crystal; space group; system; theory; result
CuTiHf; #129; (110) facet, 8.6 Å thick; DFT-r2SCAN; "mean NN distance 2.587 Å; slab thickness d between the centres of the outermost atoms 6.651 Å; minimum interatomic distance 2.517 Å"
V2GaC; R-3m; (11-20) surface, 8.7 Å film; DFT-r2SCAN; "mean NN distance 2.142 Å; slab thickness d between the centres of the outermost atoms 7.519 Å; minimum interatomic distance 1.919 Å"
PtRh₃; #139; (100) facet, 3.8 Å thick; DFT-r2SCAN; "mean NN distance 2.593 Å; slab thickness d between the centres of the outermost atoms 1.808 Å; minimum interatomic distance 2.585 Å"
ZnCu₅Sc₆; #65; (010) facet, 6.8 Å thick; DFT-r2SCAN; "mean NN distance 2.730 Å; slab thickness d between the centres of the outermost atoms 4.634 Å; minimum interatomic distance 2.644 Å"
Zr₄GeC₂S; #187; (112̄0) facet, 8.4 Å thick; DFT-r2SCAN; "mean NN distance 2.335 Å; slab thickness d between the centres of the outermost atoms 7.210 Å; minimum interatomic distance 2.183 Å"
AuPtCa₄; #15; (001) facet, 10.9 Å thick; DFT-r2SCAN; "mean NN distance 2.897 Å; slab thickness d between the centres of the outermost atoms 9.405 Å; minimum interatomic distance 2.743 Å"
Hf₄Se₅Te₃; #6; two-dimensional crystal, 1-layer-thick film; r2SCAN+D3(BJ); "mean NN distance 2.720 Å; thickness d from the bottommost to the topmost atom 3.671 Å; cell parameter a 6.648 Å; lattice parameter b 7.691 Å"
SnSc₂MgO₆; #164; (101̄0) facet, 11.6 Å thick; DFT-HSE06; "mean NN distance 1.980 Å; slab thickness d between the centres of the outermost atoms 10.44 Å; minimum interatomic distance 1.822 Å"
Hg3STe2; Cmc21; (010) surface, 7.7 Å film; DFT-r2SCAN; "mean NN distance 2.604 Å; slab thickness d between the centres of the outermost atoms 5.722 Å; minimum interatomic distance 2.444 Å"
NbCuO₃; #2; (010) facet, 9.0 Å thick; DFT-r2SCAN; "mean NN distance 1.864 Å; slab thickness d between the centres of the outermost atoms 8.340 Å; minimum interatomic distance 1.796 Å"
orthorhombic perovskite RhSmO₃; -; (001) facet, 5.3 Å thick; DFT-PBEsol; "mean NN distance 2.040 Å; slab thickness d between the centres of the outermost atoms 4.377 Å; minimum interatomic distance 1.959 Å"
AuAsTe; C2/m; (001) surface, 13.1 Å film; DFT-r2SCAN; "mean NN distance 2.555 Å; slab thickness d between the centres of the outermost atoms 11.82 Å; minimum interatomic distance 2.478 Å"
Ga₄HgP₄Se; #160; (112̄0) facet, 3.9 Å thick; DFT-HSE06; "mean NN distance 2.330 Å; slab thickness d between the centres of the outermost atoms 2.643 Å; minimum interatomic distance 2.292 Å"
Y2RhZn6; P-3m1; (11-20) surface, 5.6 Å film; DFT-r2SCAN; "mean NN distance 2.567 Å; slab thickness d between the centres of the outermost atoms 5.416 Å; minimum interatomic distance 2.455 Å"
CuCsF₃; #127; (101) facet, 10.0 Å thick; DFT-r2SCAN; "mean NN distance 2.091 Å; slab thickness d between the centres of the outermost atoms 9.700 Å; minimum interatomic distance 1.792 Å"
Ni₂PdSc₃; #123; (110) facet, 6.7 Å thick; DFT-r2SCAN; "mean NN distance 2.650 Å; slab thickness d between the centres of the outermost atoms 4.584 Å; minimum interatomic distance 2.507 Å"